DFT results

[HSE06 on r2SCAN geometries] amorphous InGaZnO₄ with a low mass density of 5.53 g cm⁻³, Zn atom (bonded to 4 O; 3.63 Å from the defect) at interstitial H (charge +1; as a hydroxyl; nearest metals Ga at 2.4 Å, In at 2.7 Å, Ga at 2.8 Å, Zn at 2.9 Å and In at 3.5 Å) (remark: such values missed their lab check; a learned potential made the glass): zinc-67 quadrupolar coupling C_Q = -21.6 MHz